GGA-PBEsol gives Hf2Ni2Al (P4/mbm, No. 127) (+1.6% biaxial strain in (001), no Poisson relaxation) a DOS near EF (about ±0.2 eV) of 0.635 states/eV per atom.

rev-vdW-DF2 gives GaBNSb (Pmm2, No. 25) (at a pressure of 6 GPa) a DOS near EF (about ±0.2 eV) of 0.245 states/eV per atom.

GGA-PBEsol predicts that RuCoAl (I4mm, No. 107) has a DOS near EF (about ±0.2 eV) of 0.783 states/eV per atom, an avg. Fermi velocity vF of 2.860 10⁵ m/s, a spin polarization near the Fermi level of 12.52 % and a maximum site-projected spin moment of 1.425 μB.

r²SCAN predicts that B1 silicon carbide has a DOS near EF (about ±0.2 eV) of 0.130 states/eV per atom.

r²SCAN gives rock-salt HfN (Fm-3m) a DOS near EF (about ±0.2 eV) of 0.298 states/eV per atom and an avg. Fermi velocity vF of 11.09 10⁵ m/s.

GGA-PBE predicts that Pt2Si3 (P6_3/mmc, No. 194) has a DOS near EF (about ±0.2 eV) of 0.289 states/eV per atom.

r²SCAN predicts that VSi3C4 (P3m1, No. 156) (in the NbSi3C4 lattice) has a DOS near EF (about ±0.2 eV) of 0.165 states/eV per atom, a spin polarization near the Fermi level of 65.79 % and a maximum site-projected spin moment of 0.969 μB.

GGA-PBE predicts that KTiOSe (Pmm2, No. 25) has a DOS near EF (about ±0.2 eV) of 0.459 states/eV per atom, an avg. Fermi velocity vF of 1.688 10⁵ m/s, a spin polarization near the Fermi level of 98.64 % and a maximum site-projected spin moment of 0.723 μB.

WC gives MnFeCo3Pt3 (P4mm) (on the lattice of MnFeCo3Ni3) a DOS near EF (about ±0.2 eV) of 1.112 states/eV per atom, a spin polarization near the Fermi level of 28.95 % and a maximum site-projected spin moment of 2.748 μB.

WC gives AuPb4 (Ccce) (on the lattice of AuSn4) a DOS near EF (about ±0.2 eV) of 0.457 states/eV per atom.

LDA predicts that ordered Ta0.5Nb0.5C (R-3m, No. 166) (biaxial ε∥ = +1.5%, (0001) plane) has a DOS near EF (about ±0.2 eV) of 0.337 states/eV per atom, an avg. Fermi velocity vF of 7.463 10⁵ m/s, a strain energy per atom of 8.847 meV/atom and a mean in-plane normal stress in the tension-positive convention of 9.294 GPa.

GGA-PBE predicts that NiAs-type PtSn (P63/mmc) has a DOS near EF (about ±0.2 eV) of 0.391 states/eV per atom and an avg. Fermi velocity vF of 9.448 10⁵ m/s.

r²SCAN predicts that W2O3S3 (Cmmm) (remark: doubtful: the average over energy may be far from the value at the Fermi level itself, and can even change the other way) has a DOS near EF (about ±0.2 eV) of 0.287 states/eV per atom.

LAK predicts that TaPtGe (P4/nmm, No. 129) has a DOS near EF (about ±0.2 eV) of 0.642 states/eV per atom.

GGA-PBEsol predicts that MnCo6Pt (P4/mmm) (remark: doubtful) has a DOS near EF (about ±0.2 eV) of 1.135 states/eV per atom, a spin polarization near the Fermi level of -54.09 % and a maximum site-projected spin moment of 2.493 μB.

PW91 gives CSi3 (R3m) a DOS near EF (about ±0.2 eV) of 0.182 states/eV per atom and an avg. Fermi velocity vF of 6.299 10⁵ m/s.

GGA-PBE predicts that Zr3TeSe3S2 (R3, No. 146) (in the Pt3TeSe3S2 lattice) has a DOS near EF (about ±0.2 eV) of 0.266 states/eV per atom.

GGA-PBEsol predicts that SrZnOsO4 (I4mm) (at 3 GPa) has a DOS near EF (about ±0.2 eV) of 0.422 states/eV per atom.

GGA-PBEsol predicts that Ag2BaSnS4 (C2/m, No. 12) (remark: doubtful) has a DOS near EF (about ±0.2 eV) of 0.325 states/eV per atom.

GGA-PBE predicts that ScAl2P3 (P-6m2, No. 187) has a DOS near EF (about ±0.2 eV) of 0.186 states/eV per atom.

PBE+U predicts that delafossite CoPdO2 (R-3m) has a DOS near EF (about ±0.2 eV) of 0.943 states/eV per atom and an avg. Fermi velocity vF of 2.025 10⁵ m/s.

LDA gives PbSi3CGe3 (Pmm2, No. 25) (remark: doubtful) a DOS near EF (about ±0.2 eV) of 0.025 states/eV per atom.

r²SCAN predicts that ReMoS2Te2 (P3m1) (+2% biaxial strain in the (0001) plane, other dimensions held) has a DOS near EF (about ±0.2 eV) of 0.482 states/eV per atom.

r²SCAN+rVV10 gives ordered FeSe0.5Te0.5 (P4mm, No. 99) (biaxial ε∥ = -1.2%, (001) plane) a DOS near EF (about ±0.2 eV) of 0.601 states/eV per atom, an avg. Fermi velocity vF of 3.475 10⁵ m/s, a spin polarization near the Fermi level of 44.66 % and a maximum site-projected spin moment of 2.490 μB.

PBE+D3(BJ) predicts that AuTe2I (Pmma, No. 51) (biaxial ε∥ = -1.5%, (010) plane) (remark: doubtful) has a DOS near EF (about ±0.2 eV) of 0.119 states/eV per atom.

LDA (VWN) gives ZrN (P63/mmc) a DOS near EF (about ±0.2 eV) of 0.276 states/eV per atom.

LDA+SOC predicts that fcc nickel has a DOS near EF (about ±0.2 eV) of 1.610 states/eV per atom, an avg. Fermi velocity vF of 2.857 10⁵ m/s and a maximum site-projected spin moment of 0.596 μB. In the lab, Ni (Fm-3m) shows an ordered moment of 0.6 μB (fcc, for Ni, 0 K, neutron diffraction).

GGA-PBEsol gives CoNi3Ge2Si2 (Pm) (+3% uniaxial strain along [010]) a DOS near EF (about ±0.2 eV) of 0.307 states/eV per atom, a strain energy per atom of 1.336 meV/atom and a uniaxial stress (tension positive) of 1.368 GPa.

PBE+D3 gives copper gallium sulfide (CuGaS2) (P3m1, No. 156) (-3% biaxial strain in (0001), no Poisson relaxation) (remark: doubtful) a DOS near EF (about ±0.2 eV) of 0.081 states/eV per atom.

GGA-PBEsol gives Si3Ge2Sn (P3m1) (+1.2% biaxial strain in the (10-10) plane) a DOS near EF (about ±0.2 eV) of 0.104 states/eV per atom, a strain energy per atom of 2.695 meV/atom and a mean in-plane normal stress in the tension-positive convention of 1.624 GPa.

GGA-PBEsol gives MnCoPdNi (Pmm2, No. 25) (biaxial ε∥ = +2%, (010) plane) a DOS near EF (about ±0.2 eV) of 0.865 states/eV per atom, an avg. Fermi velocity vF of 2.562 10⁵ m/s, a spin polarization near the Fermi level of -50.35 %, a maximum site-projected spin moment of 3.383 μB, a strain energy per atom of 5.786 meV/atom and a mean in-plane normal stress in the tension-positive convention of 3.534 GPa.

GGA-PBEsol predicts that SbAlAs2 (P3m1, No. 156) (in the GaAlAs2 lattice) has a DOS near EF (about ±0.2 eV) of 0.329 states/eV per atom and an avg. Fermi velocity vF of 7.319 10⁵ m/s.